Calculated properties

## free-standing (100) slab of polar orthorhombic (Pca21) Hf0.5Zr0.5O2 with 5 cation layers, polar c axis, layer-by-layer Hf/Zr ordering, no adsorbates
r²SCAN+rVV10 results
remark: not checked against measurements
layer-averaged cation Bader charge (cation layer 1, numbered from the positive face of the polarisation): 2.59 e
layer-averaged cation Bader charge (cation layer 2, numbered from the positive face of the polarisation): 2.66 e
layer-averaged cation Bader charge (cation layer 3, numbered from the positive face of the polarisation): 2.67 e
layer-averaged cation Bader charge (cation layer 4, numbered from the positive face of the polarisation): 2.66 e
layer-averaged cation Bader charge (cation layer 5, numbered from the positive face of the polarisation): 2.59 e

## free-standing ZrO2 slab (parent phase: tetragonal P42/nmc, orientation: (101), cation layers: 5), top and bottom surfaces each with 5 H2O added per 45 Å², Miller indices of the 3.6 × 3.6 × 5.2 Å cell
r²SCAN+rVV10 results
remark: not checked against measurements; some molecules are loosely bound and turn easily; sensitive to the arrangement of H
average cation Bader charge in cation layer 1 (counted from the surface with the higher vacuum level): 2.69 e
average cation Bader charge in cation layer 2 (counted from the surface with the higher vacuum level): 2.69 e
average cation Bader charge in cation layer 3 (counted from the surface with the higher vacuum level): 2.69 e
average cation Bader charge in cation layer 4 (counted from the surface with the higher vacuum level): 2.69 e
average cation Bader charge in cation layer 5 (counted from the surface with the higher vacuum level): 2.69 e

## free-standing (100) film of 3 cation layers cut from body-centred tetragonal (P42/mnm) AlN, clean slab, indexed to a 5.3 × 5.3 × 3.1 Å bulk cell
r²SCAN+rVV10 results
remark: not checked against measurements
average net cation charge from Bader analysis in cation layer 1 from the surface, mean of both surfaces: 2.39 e
average net cation charge from Bader analysis in cation layer 2 from the surface, mean of both surfaces: 2.42 e

## a free-standing (010) film of 10 cation layers cut from β (C2/m) Ga2O3, indexed on a 12.2 × 3.0 × 5.8 Å cell, with 3 × (O replaced by NH) on each face per 69 Å² cell
r²SCAN+rVV10 results
remark: not checked against measurements
average net cation charge from Bader analysis in cation layer 1 from the surface, mean of both surfaces: 1.80 e
average net cation charge from Bader analysis in cation layer 2 from the surface, mean of both surfaces: 1.86 e
average net cation charge from Bader analysis in cation layer 3 from the surface, mean of both surfaces: 1.94 e
average net cation charge from Bader analysis in cation layer 4 from the surface, mean of both surfaces: 1.96 e
average net cation charge from Bader analysis in cation layer 5 from the surface, mean of both surfaces: 1.95 e